Computed values

rev-vdW-DF2 predicts that OH adsorbed on the clean Cu(111) surface (not dissociated, surface concentration 1.14E14 cm-2) has a shortest bond length between an O atom of the adsorbate and an Cu atom of the surface of 2.02 Å.